- O vacancy near the interface of monoclinic HfO2(001) on amorphous SiO2, 0.6 Å deep in the a-SiO2 layer measured from interface 1, bonded to 1 Hf and 1 Si: HSE (remark: one site in one model; this method missed its lab check) isotropic HFCC (177Hf) of the atom with the largest spin population, charge state +1 -24.9 MHz